| Compound | Theory | Remark | Result |
|---|---|---|---|
| gas-phase reaction GaH2(OSiMe3) → GaH + SiMe3(OH) | CCSD(T)//PBE0-D3(BJ) | not checked against measurements | single-step barrier height in enthalpy at 298 K 238.8 kJ mol⁻¹ |
| gas-phase dissociative ionization e⁻ + ZnMe2(NMe3) → ZnMe(NMe3) + CH3⁺ + 2 e⁻ | B2GP-PLYP-D3(BJ)//ωB97X-D3(BJ) | not checked against measurements | thermodynamic threshold (T = 0 K) 12.87 eV |